DFT results

* tetragonal CrN in I4/mmm: SCAN (remark: doubtful) mean density of states in a window of roughly ±0.4 eV centred on EF 0.068 states/eV per atom
* trigonal Zr2Nb4C3N3 in P3m1: WC mean density of states in a window of roughly ±0.4 eV centred on EF 0.299 states/eV per atom
* trigonal CdO in P3_221, on the lattice of HgO: PBE+D3(BJ) (remark: doubtful) mean density of states in a window of roughly ±0.4 eV centred on EF 0.053 states/eV per atom
* tetragonal Mn2AgAl in P4/mmm, spins ferromagnetic: LDA mean density of states in a window of roughly ±0.4 eV centred on EF 0.869 states/eV per atom, spin polarisation in the vicinity of the Fermi level -26.12 %, maximum local spin moment 2.551 Bohr magnetons
* trigonal V3Ti3Al2C4 in P3m1, +0.75% shear strain between [0001] and [1-100]: TPSS mean density of states in a window of roughly ±0.4 eV centred on EF 0.437 states/eV per atom
* monoclinic Fe3CoPd8 in P2/m: PBEsol mean density of states in a window of roughly ±0.4 eV centred on EF 0.838 states/eV per atom, spin polarisation in the vicinity of the Fermi level -51.67 %, maximum local spin moment 3.202 Bohr magnetons
* CaCl2-type VO2 in Pnnm: PBE mean density of states in a window of roughly ±0.4 eV centred on EF 0.545 states/eV per atom, spin polarisation in the vicinity of the Fermi level 85.44 %, maximum local spin moment 1.051 Bohr magnetons, E − E(I4/m) -35.62 meV atom⁻¹
* cubic MnTe2 in Pa-3: PBE mean density of states in a window of roughly ±0.4 eV centred on EF 0.713 states/eV per atom, spin polarisation in the vicinity of the Fermi level -19.71 %, Hill-averaged shear modulus GH 24.51 GPa, E_VRH 62.61 GPa, C11 90.06 GPa, C12 25.21 GPa
* cubic FeSb3 in Im-3: PBEsol mean density of states in a window of roughly ±0.4 eV centred on EF 0.755 states/eV per atom, spin polarisation in the vicinity of the Fermi level -66.80 %, maximum local spin moment 1.008 Bohr magnetons
* monoclinic Cr7MoN8 in Cm, +1.5% biaxial strain in the (001) plane, other dimensions held: PBE (remark: doubtful) mean density of states in a window of roughly ±0.4 eV centred on EF 0.629 states/eV per atom, strain energy Es 7.050 meV atom⁻¹, direction-averaged in-plane stress σip (positive for tension) 8.802 GPa
* monoclinic Al2B4N5Sb in Cm: LDA (remark: doubtful: the cells may differ in a second way, such as a distortion that only some of them made, so their differences needn't come from the stated change) mean density of states in a window of roughly ±0.4 eV centred on EF 0.082 states/eV per atom
* monoclinic WPt6Al6 in Cm, -1% biaxial strain in the (001) plane: AM05 mean density of states in a window of roughly ±0.4 eV centred on EF 0.409 states/eV per atom
* Ta3Si in P42/n: r2SCAN mean density of states in a window of roughly ±0.4 eV centred on EF 0.542 states/eV per atom
* trigonal Mo8Se3Te in P3m1: LDA mean density of states in a window of roughly ±0.4 eV centred on EF 0.741 states/eV per atom
* WVO4 in P-421m: PBE mean density of states in a window of roughly ±0.4 eV centred on EF 0.387 states/eV per atom, spin polarisation in the vicinity of the Fermi level 9.97 %, maximum local spin moment 0.514 Bohr magnetons
* thiospinel NiCo2S4, +1.5% uniaxial strain along [001]: PBEsol mean density of states in a window of roughly ±0.4 eV centred on EF 0.529 states/eV per atom, strain energy Es 1.700 meV atom⁻¹, uniaxial tensile stress (negative in compression) 2.664 GPa